Simulation summary

Compound & Symmetry & System & Method & Remark & Result \\
\hline
initially bare cubic TaN(100), after adsorbing 5.2 O per nm² & - & removal of one surface atom as NO(g), 0.77 nm² cell & rev-vdW-DF2//r2SCAN+rVV10 & not checked against measurements; a rebuilt layer, which a real surface needn't reach; an upper bound; r2SCAN+rVV10's magnetism here may be an artefact; the starting surface has a lower form & removal energy (at the easiest site found, with any ligands taken from the surface) 8.35 eV \\
wurtzite GaN & P63mc & Si on Ga's site next to interstitial N, charge +1, Cs symmetry & RPBE at r2SCAN's lattice & - & bond length N-N (at the defect) 1.353 Å; bond length Si-N (the shortest at the defect) 1.705 Å \\
MgO (magnesium monoxide) & - & titanium replacing magnesium adjacent to an oxygen vacancy, ground-state configuration in each charge state & hybrid DFT (HSE06) & not checked against measurements & relaxation volume (charge -1, Fermi level at the valence band top) 8.3 Å³; relaxation volume (charge -1, Fermi level at the conduction band bottom) -2.1 Å³ \\
gaseous GeH2Me2 & - & name: dimethylgermane & G0W0@ωB97X-D3(BJ)//ωB97X-D3(BJ) & - & binding energy of occupied level 1 (counted from the highest, with levels of like energy grouped) 11.0 eV; binding energy of occupied level 2 (counted from the highest, with levels of like energy grouped) 11.3 eV; binding energy of occupied level 3 (counted from the highest, with levels of like energy grouped) 11.7 eV; binding energy of occupied level 4 (counted from the highest, with levels of like energy grouped) 14.1 eV; binding energy of occupied level 5 (counted from the highest, with levels of like energy grouped) 14.6 eV; binding energy of occupied level 6 (counted from the highest, with levels of like energy grouped) 17.4 eV \\
extra Sb atom in phosphosilicate glass with one P to eight Si & - & in charge state +1, EF = (E_VBM + E_CBM)/2, averaged over the most favourable site per cell & HSE06 on r2SCAN geometries & not checked against measurements; the glass is a bond-switching model & solution energy (against a free Sb atom) 0.07 eV \\
O-doped cubic BN (F-43m) with 1.56% of the N sites substituted (1.3×10²¹ cm⁻³) & - & regularly spaced neutral dopants, constrained to the pristine r2SCAN cell, no SO coupling & TASK on r2SCAN geometries & not checked against measurements & number of free electrons per dopant 1 \\
(Bi, Li) co-doped SrHfO₃ perovskite (1 Bi and 1 Li on Sr sites per 8 f.u.) & - & lowest in energy of the configurations tested, no applied stress, space group Pm & r2SCAN+rVV10 & not checked against measurements & mean bond length of Hf 2.078 Å; shortest bond of Hf 2.022 Å; effective coordination number of Hf 5.9; largest displacement of Hf from its ideal site 0.10 Å; largest displacement of O from its ideal site 0.50 Å \\
monoclinic HfO2 & P21/c & S on O's site next to Sn on Hf's site, charge -1, spin 1/2, on the O site with 3 Hf at a mean 2.08 Å, about C1 symmetry, nucleus: O with 3 Hf at 2.11 to 2.19 Å, 2.46 Å from the atom with the most spin & hybrid DFT (HSE06) & this charge is never the stable one & principal ¹⁷O hyperfine value (smallest in size) -29.6 MHz; principal ¹⁷O hyperfine value (middle in size) -29.8 MHz; principal ¹⁷O hyperfine value (largest in size) -43.1 MHz; core-polarization part of the isotropic ¹⁷O hyperfine coupling 2.94 MHz \\
Nb2N & P-31m & added Cr atom, having taken the site of one N, which it pushed off & DFT (r2SCAN) & - & Bader charge of Cr -0.69 e; magnetic moment of Cr 0 μB; relaxation volume 15.3 Å³; shortest Cr-N distance 2.15 Å; shortest Cr-Nb distance 2.35 Å \\
the reaction Mo((CH3)3CN)2(N(CH3)2)2* + O* → Mo(CH3C(CH2)(CH3)N)((CH3)3CN)(N(CH3)2)2* + OH* on Mo(321) precovered with 7.8 O per nm² & - & 1.67 nm² cell & rev-vdW-DF2 & the layer rearranges into a higher form than its reference, and a lower one may exist & C-H distance in the transition state (breaking bond) 1.47 Å; H-O distance in the transition state (forming bond) 1.21 Å; magnitude of the transition state's imaginary frequency (rigid slab) 1286 cm-1; net Bader charge on the adsorbate in the transition state -2.16 e; zero-point correction to the forward barrier -0.14 eV \\
O vacancy filled by one H in amorphous In-Hf-Zn oxide, In:Hf:Zn atomic ratio 3:1:2 & - & average over sites & DFT (r2SCAN) & a learned potential made the glass; not checked against measurements; leaves out levels buried in the valence band, so may be too shallow; some of its traps are shallow in r2SCAN, and may ionise in a larger cell & filled Kohn-Sham defect level relative to the conduction band minimum (charge -1) -0.64 eV \\
the aqueous cleavage of the Si-Ge bond of Si(GeH3)(OH)2-GeH3 (a cluster model of SiGe) by OH⁻ & - & 1 further explicit water, etchant at 1 mol/L, associative path & ωB97M-V/C-PCM//B3LYP-D4 & this method missed its lab check; with so few waters the barrier may be far off; ωB97M-V's barriers for Ge and SiGe are far above those from measured etch rates & Gibbs energy barrier at 25 °C (largest rise from the reactants or any minimum reached first) 50.7 kJ/mol; log10 of the Eyring rate per bond in s⁻¹ (25 °C, 1 mol/L of etchant) 3.9 \\
bixbyite diindium trioxide & - & hydrogen interstitial defect adjacent to an oxygen self-interstitial, overall spin moment 1 μB when the defect charge is 0, 0 μB when it is -1 & hybrid DFT (HSE06) & one charge is never the lowest (negative U); the host also self-traps holes; such barriers missed their lab check, and real ones can be far lower & Marcus capture barrier (hole capture at charge -1) 0.03 eV \\
a single Pt adatom at a B step (with a triangular microfacet) of Zr(0001) & - & - & RPBE & the same calculation in r2SCAN+rVV10 missed its lab check on barriers; the program warned about an electronic state; the slab's magnetism may be an artefact & hopping barrier on the upper terrace 0.264 eV; hopping barrier along the step's foot 0.128 eV; barrier for descending the step by a hop, from its upper edge 1.289 eV; Ehrlich-Schwoebel barrier by a hop (descent saddle less terrace saddle) 1.027 eV; barrier for descending the step by exchange, from its upper edge 0.507 eV; Ehrlich-Schwoebel barrier by exchange (descent saddle less terrace saddle) 0.245 eV \\
amorphous In-Ga-Zn oxide (In:Ga:Zn = 1:3:2) & - & O atom (bonded to 3 Ga and 1 Zn; 2.92 Å from the defect) at an O vacancy (charge 0; the missing O was bonded to 1 Ga and 3 Zn; nearest metals Zn at 1.2 Å, Ga at 1.4 Å, Zn at 3.0 Å, Zn at 3.2 Å and Ga at 3.2 Å) & DFT (r2SCAN) & such values missed their lab check; a learned potential made the glass; includes a lasting rearrangement of the glass & quadrupole coupling C_Q of ¹⁷O 2.83 MHz; field-gradient asymmetry η 0.43 \\
amorphous In-Ga-Zn-O (In:Ga:Zn = 2:1:3) & - & Ga atom (bonded to 4 O; 2.61 Å from the defect) at an O vacancy (charge +2; the missing O was bonded to 3 In and 1 Ga; nearest metals In at 2.2 Å, In at 2.3 Å, In at 2.5 Å, Ga at 2.6 Å and Ga at 3.1 Å) & LAK on r2SCAN geometries & such values missed their lab check; a learned potential made the glass & quadrupole coupling C_Q of ⁷¹Ga -12.0 MHz \\